{"formula": "amorphous indium gallium zinc oxide with an atomic ratio of In:Ga:Zn = 1:3:6", "case": "O atom (neighbours Ga at 1.83 Å (which has 4 O), Zn at 1.92 Å (4 O), Zn at 1.93 Å (4 O)), defect-free, quenched sample 8, 1 eV broadening, energy scale calibrated to ZnO's measured peak", "xc": "LAK with a full core hole on r2SCAN geometries", "remark": "such values missed their lab check; a learned potential made the glass", "O K-edge onset energy (σ = 0.25 Mb) [eV]": 532.16, "intensity-weighted mean energy of the O K-edge absorption (528–548 eV) [eV]": 538.47, "oxygen K-edge absorption peak energy (1st of 3 peaks) [eV]": 534.6, "energy of the 2nd of 3 maxima in the oxygen K-edge X-ray absorption spectrum [eV]": 537.1, "O K-edge absorption peak energy (3rd of 3 peaks) [eV]": 543.5}
{"formula": "aqueous species Cd(C2HO4)(H2O)5⁺", "case": "octahedral, singlet, ligand bound by 1 carboxyl O, protonated at carboxyl O; ligand, in any protonation state: oxalate", "xc": "B3LYP-D4/C-PCM with no outer waters", "Cd–O(carboxyl) distance [Å]": 2.296, "distance from Cd to the nearest coordinated water oxygen [Å]": 2.333, "d_max(Cd–OH2) [Å]": 2.357}
{"formula": "dissociation of adsorbed SiH3Cl into adsorbed SiH2Cl and adsorbed H on the Si-terminated (011) surface of PtSi (b < a < c setting) precovered with 6.3 Cl per nm²", "case": "1.58 nm² cell", "xc": "rev-vdW-DF2", "dTS(Si-H), breaking bond [Å]": 1.75, "magnitude of the TS imaginary frequency with the slab atoms held fixed [cm^-1]": 121, "net atomic Bader charges summed over the adsorbate in the transition state [e]": 0.20, "ZPVE correction to the forward barrier height [eV]": -0.03}
{"formula": "clean GaN:Al (10-10) (one Al on the closest like outermost-layer site not bonded to the site of interest)", "case": "reaction Ga(CH3)3(g) → Ga(CH3)2* + CH3* (dissociative adsorption; Ga(CH3)2 goes to the N atom and CH3 to the Ga atom) at two bonded surface atoms (bare Ga and bare N), 1.32 nm² cell", "xc": "r2SCAN+rVV10", "remark": "not checked against measurements", "reactant adsorption energy (negative if bound) [eV]": -1.68, "reaction energy from separated reactants to product [eV]": -2.57}
{"formula": "ScF3(100) surface at a six-coordinate site", "case": "reaction Sc(NH3)* + NH3(g) → Sc(NH3)2* at a top Sc atom (originally bonded to 6 F), 1.62 nm² cell", "xc": "ωB97M-V//r2SCAN+rVV10", "remark": "not checked against measurements; a state may be metastable", "ΔE of ligand uptake [eV]": -0.57}
{"formula": "cobalt monosilicide (CoSi)", "sg": "P2_13, cubic", "case": "freestanding 0.62-nm-thick (110)-oriented thin film, 12 atomic layers, both faces Si-terminated and cut 0.58 Å above the next Co/Si layer, with 3.7 O atoms/nm² adsorbed in an ordered layer on the top face, 300 K, current along [1-10]", "xc": "r²SCAN", "remark": "not checked against measurements; magnetic here, unlike the bulk, perhaps spuriously; functionals differ widely on its moments", "ballistic-limit G/W (chemical potential shift Δμ = -0.2 eV) [G₀/nm]": 2.25, "ballistic-limit G/W (chemical potential shift Δμ = -0.1 eV) [G₀/nm]": 1.31, "ballistic-limit G/W (chemical potential shift Δμ = +0.1 eV) [G₀/nm]": 0.810, "ballistic-limit G/W (chemical potential shift Δμ = +0.2 eV) [G₀/nm]": 1.59}
{"formula": "ZrSSe (S-Zr-Se from the bottom) on PtSe2 bilayer as its top layer slides from the AbC AbC into the AbC BcA stacking", "case": "sites lettered from the bottom, anions in capitals, strained to a common lattice", "xc": "rev-vdW-DF2", "remark": "not checked against measurements", "lattice parameter [Å]": 3.713, "change in the potential step ΔV = V(vacuum above) − V(vacuum below) [mV]": -113.3, "switchable P_2D (half the absolute change in vertical dipole per area) [pC/m]": 0.501}
{"formula": "CHCH(CH)O/Ir(100)", "xc": "rev-vdW-DF2", "adsorbate net charge from Bader charge analysis [e]": -0.69, "Δφ on adsorption at 1.19 nm² per adsorbate [eV]": -0.40, "harmonic ν_max of the adsorbate [cm^-1]": 3000}
{"formula": "amorphous InGaO_x (In/Ga = 2/1)", "case": "O atom (bonded to 4 In at 2.08 to 2.32 Å), defect-free, quenched sample 3", "xc": "LAK on r2SCAN geometries", "remark": "such values missed their lab check; a learned potential made the glass", "¹⁷O quadrupole coupling C_Q (eQV_zz/h) [MHz]": -0.60}
{"formula": "the reaction MoO2I2* → MoOI2* + O* on Mo(110) precovered with 10.7 H per nm²", "case": "1.12 nm² cell", "xc": "harmonic transition-state theory on optB88-vdW//rev-vdW-DF2", "remark": "the same calculation in rev-vdW-DF2 missed its lab check on clean surfaces' barriers; it may split as it lands; may be too fast, as any rise to the separated fragments isn't counted", "log10 k_fwd (s⁻¹) at 200 °C": 10.4, "log10 k_fwd (s⁻¹) at 300 °C": 10.8, "log10 k_fwd (s⁻¹) at 400 °C": 11.1}
{"formula": "amorphous indium gallium zinc oxide with an atomic ratio of In:Ga:Zn = 2:1:3", "case": "O atom (bonded to 1 Ga and 3 Zn at 1.96 to 2.03 Å), defect-free, quenched sample 6", "xc": "r2SCAN with semicore states", "remark": "such values missed their lab check; a learned potential made the glass", "¹⁷O quadrupole coupling C_Q (eQV_zz/h) [MHz]": -3.16}
{"formula": "tungsten carbide (WC)", "sg": "P-6m2, hexagonal", "case": "freestanding 1.28-nm-thick (0001)-oriented thin film, 9 atomic layers, both faces W-terminated, with 6.8 O atoms/nm² adsorbed in an ordered layer on the top face", "xc": "RPBE on rescaled r2SCAN geometries", "electronic density of states D(EF) per atom of the conducting material [states/(eV atom)]": 0.188}
{"formula": "planar-constrained hexagonal h-AlN with 8.33% of the cations replaced by Mg and 8.33% by Zr", "case": "clamped to the wurtzite phase's (0001) plane at -2% biaxial strain, one quasi-random Al40Mg4Zr4N48 cell", "xc": "r2SCAN+rVV10", "volume per cation [Å^3]": 19.37, "c/a": 1.486, "mean in-plane stress (tensile positive) [GPa]": -42.4}
{"formula": "bare zinc-blende ZnS(110)", "case": "C atom (bonded to H and 2 C; one of 3 alike) of intact adsorbed pyridine, coverage 0.82 per nm²", "xc": "r2SCAN ΔSCF on r2SCAN+rVV10 geometries", "remark": "not checked against measurements", "initial-state part of the C 1s shift (relative to C bonded to H and 2 C in gaseous pyridine, a mean over 3 such atoms) [eV]": 1.32}
{"formula": "α-cristobalite SiO2(101) surface with 4.9 single silanol groups/nm²", "case": "reaction O-SiMe(NMe2)2* + NH3 → O-SiMe(NH2)(NMe2)* + HNMe2 (co-reactant's ligand exchange; following O-H* + SiMe(NMe2)3 → O-SiMe(NMe2)2* + HNMe2; the grafted Si is bonded to one O of the surface), 1.63 nm² cell", "xc": "r2SCAN+rVV10", "remark": "so low a frequency is only rough", "lower bound on the imaginary frequency of the transition state [cm^-1]": 82}
{"formula": "reaction Ru(dmbd)(CO)3* + O* → Ru(CO)3* + CH3C(CH2)C(CH3)CH2O* on Ru(10-15)", "case": "dmbd: 2,3-dimethylbutadiene", "xc": "rev-vdW-DF2", "remark": "this method puts whole depositions too far uphill", "reaction energy E_rxn, non-interacting separate adsorbates [eV]": 0.33}